1. BaSr2Mg [P4mm, No. 99]: r2SCAN lattice constant a 4.260 Å, lattice constant c 10.86 Å, density 2.837 g/cm³, mean distance to the nearest neighbour 3.820 Å, mean distance from Mg to its 8 nearest neighbours 3.698 Å
2. Ca2CoTeO6 [P21/c, No. 14], (010) surface plane, 8.4-Å-thick slab: HSE06 magnetic moment 0.37 μB/atom
3. Pd4Ni2Pt3 [Fmm2, No. 42]: PBEsol energy of mixing from Pd4Ni5 and Pd4Pt5 in the I4/mmm structure -16.31 meV/atom, Poisson's ratio (Hill average) 0.351, longitudinal speed of sound in a polycrystal 4.709 km/s, transverse speed of sound in a polycrystal 2.256 km/s, elastic Debye temperature 314.2 K
4. chalcopyrite copper aluminum diselenide, point defect Ir(Cu), 1/10 substitution: TM net spin moment of the cell 2 μB, largest spin moment on one atom 1.120 μB
5. Ag2SiSeTe2 [Cmc21, No. 36]: PBEsol (remark: doubtful: the gap is so narrow that the bands may be inverted) hole mass (harmonic mean over directions) 0.482 m_e
6. Ac2SnAt2, sheet: optB86b-vdW ionization potential 4.55 eV
7. Ag3Zn4Al4 [P-1, No. 2], point defect v(Ag)× (next to 2 Ag, 5 Al and 5 Zn), pure-element reservoirs, 33-atom supercell: optB88-vdW (remark: doubtful: it includes the strain energy of another functional's geometry) formation energy 0.11 eV
8. B1 chromium nitride, (001) surface plane, 6.1-Å-thick slab: rMS-RPBEl (remark: not the ground state) density of states within about 0.2 eV of the Fermi level 0.739 states/eV per atom, spin polarisation near the Fermi level 95.66 %, largest spin moment on one atom 3.039 μB
9. KZnP [P63/mmc], (11-20) surface, 10.1 Å film: GAM (remark: doubtful: it includes the strain energy of another functional's geometry) surface energy 0.43 J/m2
10. ScTeSe4 [C2/m, No. 12], sheet, layer count 2: mBEEF calculated band gap 0.00 eV
11. Mg3MnN3 [P-3, No. 147], point defect H(i)×, 42 atoms/cell: PBEsol+SOC net spin moment of the cell 0.998 μB, largest spin moment on one atom 1.950 μB, largest orbital moment on one atom, in size 0.001 μB
12. ordered Hf0.5Ti0.5VN2 [R3m, No. 160], (11-20) surface plane, 6.0-Å-thick slab: r2SCAN+SOC (remark: doubtful: it includes the strain energy of another functional's geometry) surface energy 2.39 J/m2
13. YPdBC [P4/nmm, No. 129], (100) surface plane, 11.1-Å-thick slab: PBEsol surface energy 1.96 J/m2
14. RhPtCu4 [P4/mmm], (101) surface, 10.5 Å film: WC density of states within about 0.2 eV of the Fermi level 0.799 states/eV per atom
15. Pt4Ag [I4/m, No. 87]: r2SCAN volume 15.6 Å³/atom
16. NiAg2Cu4 [I4mm, No. 107], (100) surface plane, 6.9-Å-thick slab: HSE06 density of states within about 0.2 eV of the Fermi level 0.249 states/eV per atom
17. La2RuNi3 [R-3m, No. 166], point defect Zr(La), 1/8 substitution: r2SCAN+SOC density of states within about 0.4 eV of the Fermi level 0.770 states/eV per atom
18. Ag2In [Pnma, No. 62]: HSE06 density of states within about 0.4 eV of the Fermi level 0.248 states/eV per atom
19. Zn2Sn2AsSb3 [C2], Bi substituting for Sb (site 1 of 2), 1 in 12: r2SCAN lattice constant a 13.88 Å, lattice constant b 6.224 Å, lattice constant c 6.224 Å, mean distance from the doped site to its 4 nearest neighbours 2.822 Å, change in volume per atom 0.647 %
20. BaPt2CuGa4 [R-3m, No. 166], (10-10) surface plane, 3.7-Å-thick slab: r2SCAN calculated band gap 0.00 eV
21. Ca2Rh [Fm-3m, No. 225], (111) surface plane, 15.7-Å-thick slab: r2SCAN calculated band gap 0.00 eV
22. VOF3 (vanadium(V) oxyfluoride) [Cmc21, No. 36], sheet, 1-layer slab: r2SCAN+D3(BJ) cleavage energy 0.28 J/m2
23. WV2O6 [P42/mnm, No. 136], point defect Ir(V), 1/8 substitution: HSE06 substitution energy 5.72 eV
24. Pt3GaO8 [R-3m, No. 166]: r2SCAN+D3(BJ) density of states within about 0.4 eV of the Fermi level 0.598 states/eV per atom